Formula, Method, Binding energy (BE) [eV], log10 of the threshold voltage shift in mV, log₁₀ of the gate dielectric leakage in A/cm², Common logarithm of the RTN level in µV
"lone Sn in HfO2, 3 nm on 1.1 nm of SiO2", "r2SCAN (Freysoldt)", 0.000, -0.854, -3.13, 2.19